First-principles data

BaHfH6 (P2/c); r2SCAN; effective mass of holes at 6° to the a-axis: 0.59 m_e; mh* (6° from c*): 1.1 m_e; effective mass of holes in the b direction: 2.2 m_e
C20H12FeN8Pt (P-1); r2SCAN+rVV10; m*h (10° off [1−10]): 1.8 m_e; m*h (10° off [110]): 2.2 m_e
CuRb2S4V (Fddd); r2SCAN+rVV10; hole effective mass along the a axis: 0.92 m_e; effective mass of holes in the b direction: 4.5 m_e; mh* (∥ c): 40 m_e
Ba2MgIn2As4 (C2/m); r2SCAN+rVV10; m* of holes at 2° from the c-axis: 0.20 m_e; effective mass of holes in the b direction: 3.6 m_e; m* of holes at 2° from the normal to (100): 6.6 m_e
Br6Cs2InLa (P21/c); r2SCAN+rVV10; mh* (6° from c*): 0.87 m_e; effective mass of holes at 6° to the a-axis: 1.1 m_e; effective mass of holes in the b direction: 1.3 m_e
AgCr3O8 (C2/m); r2SCAN+U; m* of holes at 11° from the normal to (100): 3.7 m_e; m* of holes at 11° from the c-axis: 6.5 m_e; effective mass of holes in the b direction: 8.4 m_e
IrNbS4 (Pmn21); r2SCAN+rVV10; effective mass of holes in the b direction: 1.4 m_e; hole effective mass along the a axis: 1.5 m_e; mh* (∥ c): 5.0 m_e
C11H9NO2Se (P-1); r2SCAN+rVV10; effective mass of holes at 3° to the a-axis: 1.8 m_e; mh* (3° from c*): 24 m_e; effective hole mass at 9 degrees from the direction perpendicular to the a–c plane: 30 m_e
Ba6Nb4O18Sn (R-3m); r2SCAN; valence-band hole effective mass within the ab plane: 3.4 m_e; mh* (∥ c): 22 m_e
Na3Sr2TaS6 (C2/m); r2SCAN; hole effective mass perpendicular to the ab plane: 0.97 m_e; hole effective mass along the a axis: 2.5 m_e; effective mass of holes in the b direction: 2.5 m_e
CdF7MoTl (Cmcm); r2SCAN+U; mh* (∥ c): 6.5 m_e; effective mass of holes in the b direction: 14 m_e; hole effective mass along the a axis: 46 m_e
C8H20Ga2O2 (P-1); r2SCAN+rVV10; mh* (6° from b): 3.4 m_e; m* of holes at 9° from the normal to (100): 12 m_e